First-principles data

a (210)-oriented B1 PbS surface (terminated by half a layer of PbS, with PbS beneath) was studied in r2SCAN+rVV10, where its outer atoms move out from slab middle (Pb) equals -0.14 Å and its outer atoms move out from slab middle (S) equals -0.20 Å.
Within r2SCAN+rVV10, a (010)-oriented CaY₄Bi₅ surface in Immm (CaY₄Bi₅-terminated, with CaY₄Bi₅ beneath) is found to have an outer atoms move out from slab middle (Ca) of 0.09 Å and an outer atoms move out from slab middle (Bi) of 0.16 Å.
Within r2SCAN, a (001)-oriented Pr(HF)(BF₄)₂F surface in P2₁/m (terminated by 2 F (out of HF₃), with B, F, F, HF (out of HF₃) and F beneath) is found to have an outer atoms move out from slab middle (F) of -0.33 Å.
Within r2SCAN, a (100)-oriented ScFe₂Si₂ surface in Pbcm (Si-terminated, with Fe beneath) is found to have an outer atoms move out from slab middle (Si) of 0.12 Å.
a (0001)-oriented 1T-TiS₂ surface (S-terminated, with Ti beneath) was studied in r2SCAN+rVV10, where its outer atoms move out from slab middle (S) equals 0.01 Å.
Within r2SCAN, a (001)-oriented B33 ZrNi surface (ZrNi-terminated, with ZrNi beneath) is found to have an outer atoms move out from slab middle (Zr) of -0.11 Å and an outer atoms move out from slab middle (Ni) of -0.10 Å.
Within r2SCAN+rVV10, a (101̄2)-oriented SrMg₂As₂ surface in P3̄m1 (As-terminated, with Mg beneath) is found to have an outer atoms move out from slab middle (As) of -0.06 Å.
a (210)-oriented CsCl-type AgF surface (terminated by half a layer of F, with Ag beneath) was studied in r2SCAN, where its outer atoms move out from slab middle (F) equals 0.05 Å.
Within r2SCAN, a (131)-oriented YNiGe₃ surface in Cmmm (NiGe₃-terminated, with 2 Y beneath) is found to have an outer atoms move out from slab middle (Ni) of -0.36 Å.
a (110)-oriented ZrNi₂ surface in Fd3̄m (terminated by half a layer of Ni, with ZrNi beneath) was studied in r2SCAN, where its outer atoms move out from slab middle (Ni) equals -0.26 Å.
Within r2SCAN, a (101̄0)-oriented Mo₂Ga₂C surface in P6₃/mmc (terminated by Ga (out of MoGa), with Mo (out of MoGa) and C beneath) is found to have an outer atoms move out from slab middle (Ga) of -0.13 Å.
Within r2SCAN+rVV10, a (111)-oriented C₄H₄BrCsN₂O₃ surface in P2₁/c (H-terminated, with OHBr beneath) is found to have an outer atoms move out from slab middle (H) of 0.11 Å.
a (101)-oriented Pt₈Al₂₁ surface in I4₁/a (Al-terminated, with PtAl₃, Pt, Al, PtAl and 4 Al beneath) was studied in r2SCAN, where its outer atoms move out from slab middle (Al) equals -0.35 Å.
Within r2SCAN+rVV10, a (010)-oriented K₂NaAlP₂ surface in Ibam (K-terminated, with P beneath) is found to have an outer atoms move out from slab middle (K) of 0.01 Å.
Within r2SCAN, a (011̄1)-oriented β2-Na₂ThF₆ surface (terminated by half a layer of F, with F and F beneath) is found to have an outer atoms move out from slab middle (F) of -0.10 Å.
The (100) surface of Ni3P2 in C2/m (ending in half a plane of Ni over P) was studied in r2SCAN, where its outer atoms move out from slab middle (Ni) equals -0.95 Å.
Within r2SCAN, a (110)-oriented Ho₂Ni₂Pb surface in Cmmm (Ho-terminated, with Ni beneath) is found to have an outer atoms move out from slab middle (Ho) of -0.21 Å.
The (0001) face of quartz (SiO₂) in P3₂21 (O-terminated, with Si beneath) was studied in r2SCAN, where its outer atoms move out from slab middle (O) equals -0.15 Å.
a (201̄)-oriented Ba₃Cu₂As₄ surface in C2/m (BaAs-terminated, with As beneath) was studied in r2SCAN+rVV10, where its outer atoms move out from slab middle (Ba) equals -0.16 Å and its outer atoms move out from slab middle (As) equals -0.19 Å.
a (011)-oriented Ca₃SiO surface in Imma (terminated by half a layer of O, with 2 Ca beneath) was studied in r2SCAN, where its outer atoms move out from slab middle (O) equals -0.35 Å.
Within r2SCAN, the (100) surface of SrCa(O2)2 in C2 (ending in half a plane of O over O) is found to have an outer atoms move out from slab middle (O) of -0.29 Å.
Within r2SCAN+rVV10, a (100)-oriented ordered Mg₀.₂₅Cd₀.₇₅S surface in P4̄3m (terminated by half a layer of Cd, with 2 S beneath) is found to have an outer atoms move out from slab middle (Cd) of -1.18 Å.
Within r2SCAN, a (001)-oriented ZrRhP surface in Pnma (Rh-terminated, with P beneath) is found to have an outer atoms move out from slab middle (Rh) of -0.26 Å.
The (100) surface of RhAsS in Pca21 (ending in AsS over 2 Rh) was studied in r2SCAN, where its outer atoms move out from slab middle (S) equals -0.05 Å and its outer atoms move out from slab middle (As) equals -0.04 Å.